Calculated properties

When an isolated sheet of tungsten(IV) sulfide (two layers, turned 180°, S over a hollow) is calculated with PBE+D3(BJ), the lattice constant a is 3.159 Å, the average nearest-neighbour interatomic distance is 2.409 Å, the thickness between the outermost atoms is 9.291 Å and the vertical separation of the two layer centers is 6.142 Å.
We ran optB88-vdW on In2NSb [P-4m2] and found that its formation enthalpy is 0.22 eV atom⁻¹.
When AlInB2N4 [P3m1] (1 + 1 superlattice) is calculated with RPBE, the CBM effective mass is 0.45 mₑ.
We ran DFT-PBE on BiPt2Sn [#187] and found that its mean atomic volume is 22.3 A^3/atom.
When InGaPAs [Pmm2] (3 + 3 superlattice) is calculated with GFN1-xTB (tight binding), the Debye temperature from elastic constants is 260.8 K.
We ran DFT-PBEsol on InNTi2 [#194] and found that its mean atomic volume is 14.0 A^3/atom.
When Be4Br6ClI [#6] (1 + 1 superlattice) is calculated with rev-vdW-DF2, the CBM effective mass is 0.47 mₑ.
When AsB2In2N2Sb [#160] (1 + 1 superlattice) is calculated with DFT-r2SCAN, the mean atomic volume is 16.1 A^3/atom.